{"formula": "a shorted capacitor of tetragonal (P4mm) PbTiO3 (001) on SrO-ended SrRuO3(001) and under Al(001)", "case": "17 cation planes thick, ending in TiO2, cubic perovskite SrRuO3 and fcc Al strained to fit the film, abrupt single-domain model, polarized away from the top interface, reached by spontaneous reversal from the opposite polarity", "xc": "HSE06 band edges on the r2SCAN+rVV10 line-up", "remark": "this method missed its lab check; an electrode reconstructed; carriers spilled into the film in r2SCAN+rVV10, so barriers and fields reflect a pinned band edge, not the interface", "electron SBH at the interface on the tail side of the polarization vector [eV]": 0.33, "electron Schottky barrier height with polarization pointing toward the interface [eV]": 0.33, "p-type Schottky barrier with polarisation pointing away from the interface [eV]": 2.56, "EF − EV at the interface that the polarisation points towards [eV]": 2.56}
{"formula": "the aqueous cleavage of the Si-Si bond of SiF3-SiH(SiH3)2 (a cluster model of silicon) by water", "case": "3 further explicit waters, in pure water, associative path", "xc": "PBE0-D3(BJ)/SMD//B3LYP-D4", "remark": "this method missed its lab check; the change with temperature is unreliable", "log10 k (Eyring, per bond, k in s⁻¹, 80 °C, pure water)": 0.6, "log10 k (Eyring, per bond, k in s⁻¹, 160 °C, pure water)": 1.3}
{"formula": "Ge(100)-(2×1)-H phase with all dimers doubly occupied as H–Ge–Ge–H", "case": "gain peak (mostly the C-H stretch of CH3 bonded to N; the higher in wavenumber of 2 such) in the infrared difference spectrum (after less before, reacting groups only, field normal to the surface, 20 cm-1 line width) of the step Ge-H* + SiMe3(NMe2) → Ge-NMe2* + SiHMe3, 1.3 nm² surface cell", "xc": "r2SCAN+rVV10", "remark": "not checked against measurements; the product may have lower forms", "IR intensity gained per cell (single-line equivalent at equal height) [km/mol]": 27}
{"formula": "gaseous SeH(hmds)", "case": "name: (bis(trimethylsilyl)amido)hydridoselenium", "xc": "ωB97M-V//ωB97X-D3(BJ)", "remark": "not checked against measurements", "IE_v [eV]": 8.61, "adiabatic ionisation potential (AIP) [eV]": 7.36, "adiabatic electron affinity Eea [eV]": 0.81}
{"formula": "scission of surface-bound SiF3N(CH3)2 into surface-bound N(CH3)2 and SiF3 on the Co/Si termination of CoSi(100)", "xc": "harmonic transition-state theory on r2SCAN+rVV10//rev-vdW-DF2", "remark": "the same calculation in rev-vdW-DF2 missed its lab check on barriers; the saddle is mainly another motion than the bond's breaking; the slab's lower magnetic state isn't used", "log10 of the reaction probability per incident gas molecule at 300 °C": -1.5}
{"formula": "substitutional Sn on the Al site at the Σ3 (112)[1-10] symmetric tilt grain boundary of CsCl-type RhAl", "case": "areal solute density 1/0.87 nm⁻²", "xc": "r2SCAN", "remark": "not checked against measurements", "Rice-Wang strengthening energy per solute atom (positive = strengthening, negative = embrittling), solute in its most stable site on either fracture surface [eV]": -1.46, "W_sep(segregated) − W_sep(clean), solute at the lowest-energy site on either fracture surface [J/m2]": -0.27, "surface segregation energy from a substitutional site in bulk RhAl, solute at its most stable site on either fracture surface (negative if bound) [eV]": -2.35}
{"formula": "O vacancy near the interface of SiO2 on a Si0.75Ge0.25(110) layer strained to the Si lattice", "case": "at a depth of 3.4 Å in amorphous SiO2 from interface 2, 2-fold coordinated by Si", "xc": "HSE06", "remark": "one site in one model; the carrier is trapped on other atoms nearby; its rebonding leaves an atom further out short of a bond; this method missed its lab check", "effective correlation energy U (negative for negative-U behavior), charge state +1 [eV]": -1.21}
{"formula": "bcc wolfram", "case": "W-vacancy-assisted migration of W-site Mn, path: the lowest for long-range travel", "xc": "r2SCAN", "E_mig [eV]": 1.94}
{"formula": "a-In–Ga–Zn–O with cation ratio In:Ga:Zn = 1:4:1", "case": "Ga atom (bonded to 4 O; 3.21 Å from the defect) at interstitial H (charge -1; as H on metal; nearest metals Ga at 1.6 Å, Zn at 2.7 Å, Ga at 3.1 Å, Ga at 3.2 Å and Zn at 3.3 Å)", "xc": "r2SCAN", "remark": "not checked against measurements; a learned potential made the glass; usually not the lowest form at this charge; without the cell's charged background, about 0.2 eV higher per unit of positive charge; with the core hole its sign may differ", "initial-state Ga 1s core-level binding energy shift relative to the Ga average in the defect-free film [eV]": -0.16, "ΔEB(Ga 1s, initial state) with respect to the same site in the defect-free cell [eV]": 0.02}
{"formula": "C vacancy with 3 N in place of 3 Si beside it near the interface of SiO2 on the polar faces of 4H-SiC", "case": "at a depth of 3.8 Å in 4H-SiC, measured from interface 1 between its Si face (0001) and SiO2", "xc": "HSE06", "remark": "one site in one model; a broken-symmetry spin state", "Hirshfeld spin population of the most spin-polarized atom, C, charge state -2 [μB]": 0.46}
{"formula": "free-standing 1H-MoSe2 monolayer with one top-face Se monovacancy and a single He atom on the sheet", "xc": "r2SCAN+rVV10", "ΔZPE at the permeation transition state relative to the gas phase [eV]": 0.092}
{"formula": "reaction Ni(Me-amd)2* → Ni(CH3NC(CH3)NCH2)(Me-amd)* + H* on Al/Ni-terminated NiAl(110) precovered with 21.9 Ni per nm²", "case": "1.64 nm² cell, Me-amd: N,N'-dimethylacetamidinate", "xc": "harmonic transition-state theory on rev-vdW-DF2", "remark": "this method missed its lab check on clean surfaces' barriers; the surface itself rearranges; the program warned about an electronic state; may be too fast, as any rise to the separated fragments isn't counted", "log10 k_fwd (s⁻¹) at 200 °C": 8.7, "log10 k_fwd (s⁻¹) at 300 °C": 9.6, "log10 k_fwd (s⁻¹) at 400 °C": 10.2}
{"formula": "wurtzite-structure AlN containing 8.33 at.% magnesium and 8.33 at.% zirconium relative to total cations", "case": "(0001) film with εxx = εyy = -1% in the film plane, one Al40Mg4Zr4N48 SQS supercell, all dipoles reversed together via the layered hexagonal structure", "xc": "r2SCAN", "remark": "not checked against measurements", "switching barrier Eb [meV per formula unit]": 399.5, "energy of the polarization-reversed state with respect to the starting state, for a fixed dopant arrangement [meV per formula unit]": 4.7, "spontaneous polarization Ps (half the switched charge along c) [μC cm⁻²]": 129.1}
{"formula": "hfac* + N2H4* → Hhfac* + NH2NH* on Ir(100)", "case": "Hhfac: hexafluoroacetylacetone (enol), hfac: hexafluoroacetylacetonate", "xc": "harmonic transition-state theory on optB88-vdW//rev-vdW-DF2", "remark": "the same calculation in rev-vdW-DF2 missed its lab check on barriers", "log10 of the forward rate constant in s⁻¹ at 200 °C, per site at unit coverages": 9.9, "log10 of the forward rate constant in s⁻¹ at 300 °C, per site at unit coverages": 10.3, "log10 of the forward rate constant in s⁻¹ at 400 °C, per site at unit coverages": 10.6, "log₁₀(k_−1/s⁻¹), reverse step, per site with θ = 1 for each reacting adsorbate, T = 300 °C": 8.9}
{"formula": "gaseous SnF4(OH2)", "case": "name: aquatetrafluorotin", "xc": "binary-encounter-Bethe (BEB) theory on G0W0 levels//ωB97X-D3(BJ)", "remark": "not checked against measurements", "⟨σ_ion v⟩ for Maxwellian electrons at kT_e = 2 eV [m³/s]": 2.9e-17, "⟨σ_ion v⟩ for Maxwellian electrons at kT_e = 3 eV [m³/s]": 4.9e-16, "⟨σ_ion v⟩ for Maxwellian electrons at kT_e = 5 eV [m³/s]": 5.6e-15, "⟨σ_ion v⟩ for Maxwellian electrons at kT_e = 10 eV [m³/s]": 4.4e-14}
{"formula": "V_N near the Si3N4/GaN(1-100) interface", "case": "at a depth of 2.5 Å in amorphous Si3N4 from interface 2, 3-fold coordinated by Si", "xc": "r2SCAN", "remark": "one site in one model; one charge is only metastable; the same calculation in HSE06 missed its lab check", "energy of the +1/0 transition level relative to the valence-band edge of GaN [eV]": 2.50, "energy of the 0/-1 transition level relative to the valence-band edge of GaN [eV]": 3.24}